BaZn (Pm-3m): theory against experiment

Lattice constant a
- experiment: 4.09 Å (CsCl type)
- calculated, DFT (PBE): 4.105 Å
- calculated, DFT (PBEsol): 3.989 Å
- calculated, DFT (r2SCAN): 4.08 Å